Calculated properties

| crystal | symmetry | method | result |
|---|---|---|---|
| tetragonal H4K2Pd | I4/mmm | r2SCAN | average QTAIM charge of K 0.82 e; average QTAIM charge of Pd -0.09 e; average QTAIM charge of H -0.39 e |
| monoclinic CeP5 | P21/m | r2SCAN | net magnetic moment μ 0.00 Bohr magnetons per atom |
| Pt4AuZn | P4/mmm | r2SCAN | reflectance at a wavelength of 450 nm 59 %; reflectance at a wavelength of 550 nm 66 %; reflectance at a wavelength of 633 nm 67 %; reflectance at a wavelength of 650 nm 68 % |
| trigonal In7Sn2 | P-31m | r2SCAN | first-neighbor distance r(In–In) 3.33 Å; In–Sn nearest-neighbor distance 3.35 Å |